At the r2SCAN+rVV10 level, C14H20N2O2S in P21 shows a mean Bader atomic volume of carbon of 9.2 Å^3, a mean Bader atomic volume of hydrogen of 6.1 Å^3, a mean Bader atomic volume of oxygen of 18.5 Å^3, a mean Bader atomic volume of nitrogen of 12.7 Å^3 and a mean Bader atomic volume of sulfur of 5.4 Å^3. According to r2SCAN+rVV10, Na2Tl2Se3 in C2/m has a mean Bader atomic volume of sodium of 10.4 Å^3, a mean Bader atomic volume of thallium of 31.5 Å^3 and a mean Bader atomic volume of selenium of 39.3 Å^3. According to r²SCAN, K3ErSi3O8(OH)2 in Pnma has a Si 3p orbital occupancy per atom of 0.9, a Si 3p-band center vs. VBM (occupied states) of -3.76 eV, an O 2p orbital occupancy per atom of 5.1 and an O 2p-band center vs. VBM (occupied states) of -2.09 eV. According to r²SCAN, Sc2ZrAl in I4/mmm has a net magnetization of 0.00 μB/atom. According to r²SCAN, MoSi2-type OsAl2 has an in-plane (ab) hole effective mass of 0.38 m0 and a hole effective mass along c of 0.14 m0. According to r²SCAN, Cs2SrAs2O7 in C2/c has a mean Bader charge on cesium atoms of 0.88 e, a mean Bader charge on strontium atoms of 1.70 e, a mean Bader charge on arsenic atoms of 2.78 e and a mean Bader charge on oxygen atoms of -1.29 e. According to r²SCAN, MgIn14Sn in Amm2 has a ρ_calc of 7.00 g/cm3. At the r2SCAN+rVV10 level, NaPb2Cl5 in Cmcm shows an E_hull of 97 meV/atom, a cohesive energy (E_coh) of 3.28 eV/atom, a ρ_calc of 3.85 g/cm3 and a SOC-corrected formation energy of -1.460 eV/atom. At the r²SCAN level, LaPd9Bi2 in P4/mmm shows a CIELAB lightness of 81, a color coordinate a* of 0.00, a color parameter b* of 3 and a CIELAB chroma of 3. According to r²SCAN, Y4Si3S12 in R3c has a silicon electric field gradient (Vzz) of 2.00 ×10²¹ V/m² and a Si-site field-gradient asymmetry parameter of 0.80. According to r2SCAN+rVV10, RhBi3 in Pnma has an avg. Im ε_inter for λ from 800 to 2500 nm of 37. At the r²SCAN level, YAgGe in P-62m shows an E_f of -0.72 eV/atom. According to r²SCAN, Hf2V3W in R-3m has a total spin moment M_spin with spin–orbit coupling (SOC) of 0.16 μB per formula unit. According to r2SCAN+rVV10, Ba4S3 in R-3m has a number of interstitial electrons per formula unit of 0.48. At the r²SCAN level, CaBiRuO6 in P-31c shows a calculated band gap of 0.79 eV. At the r²SCAN level, BaSr2Au2 in P21/m shows a maximum ρλ over the transport axes of 40.0 ×10⁻¹⁶ Ω m². According to r²SCAN, ScZnAlSn in Pmmm has an absolute value of the nuclear quadrupole coupling constant of zinc of 8.67 MHz, a max. NQR freq. (Zn) of 2.30 MHz, an aluminum electric field gradient (Vzz) of 2.21 ×10²¹ V/m², an Al-site field-gradient asymmetry parameter of 0.56, an absolute value of the nuclear quadrupole coupling constant of aluminum of 7.82 MHz and a max. NQR freq. (Al) of 2.23 MHz. At the r²SCAN level, NaCmMo2O8 in I-4 shows an E_hull of 0.0 meV/atom, a cohesive energy (E_coh) of 5.81 eV/atom, a ρ_calc of 6.19 g/cm3, a net magnetic moment of 0.00 μB per formula unit and a SOC-corrected formation energy of -2.564 eV/atom. At the r2SCAN+rVV10 level, RbFeZrSe3 in P2_1/m shows an E_f of -1.26 eV/atom. According to HSE06, Cu2Mn2O7 in C2/c has a calculated minimum direct band gap of 2.52 eV. According to r2SCAN+rVV10, RhBi3Te in P2_1/m has a calculated E_gap with SO coupling of 0.00 eV. At the r2SCAN+U level, MnSbO4 in Cmmm shows a bulk-to-shear modulus ratio of 1.95, a longitudinal speed of sound of 6.82 km s⁻¹, a sound velocity vT (shear mode) of 3.76 km s⁻¹, a Debye sound velocity vD of 4.19 km s⁻¹, a ΘD of 555 K and a κL,min of 1.6 W m-1 K-1. At the r²SCAN level, W3Mo13 in Amm2 shows a W-5d N(EF) per eV per W atom of 0.38 and a Mo-4d N(EF) per eV per Mo atom of 0.45. At the r²SCAN level, Y2TiPt3Ge4 in P-4m2 shows a shear modulus G of 35.1 GPa, a Young's modulus E of 97.1 GPa, a Poisson ratio (ν) of 0.38, a ρ_calc of 9.84 g/cm3, a bulk modulus under hydrostatic loading of 136 GPa and a universal anisotropic index of 0.13.